Computed values

## Cu2In2O5 (space group Pna21), (001) surface, ending in O over In, from the bulk band edges
DFT-HSE06 results
VBM depth below vacuum: 6.60 eV